r²SCAN molecular dynamics gives the recoil ejection of CuI from the surface of I-modified Cu(111) (4.6 I nm⁻² added to the bare surface) (kick along the outward normal to the group CuI as a whole with ligands that it shared with its neighbours, which has 9 Cu-Cu and 2 I-Cu bonds to the surface and whose Cu lies 2.22 Å below the highest atom, 0.66 nm² cell at 0 K, one trajectory after a recoil of 6.109 eV) a change in CuI height from 0 to 190.18 fs of 3.58 Å, a change in CuI height from 0 to 226.05 fs of 4.06 Å, a change in CuI height from 0 to 261.74 fs of 4.50 Å, a change in CuI height from 0 to 309.57 fs of 5.04 Å, a change in CuI height from 0 to 363.38 fs of 5.55 Å and a change in CuI height from 0 to 429.15 fs of 6.00 Å.